tetragonal antiperovskite Li₂HOCl / HSE06+D3(BJ) / theoretical smallest valence-to-conduction band gap at the same k-point 7.253 eV
Au₃NbTe₄ [P4̄3m], -3% biaxial strain in the (110) plane, other dimensions held / r²SCAN0 / theoretical smallest valence-to-conduction band gap at the same k-point 2.488 eV
Ca₂Ta₂O₇ [Fd3̄m], at 7.5 GPa / GAM / theoretical smallest valence-to-conduction band gap at the same k-point 2.304 eV
HgZn3Se2Te2 [P3m1], +1.5% uniaxial strain along [11-20] / hybrid DFT (HSE06) / theoretical smallest valence-to-conduction band gap at the same k-point 0.514 eV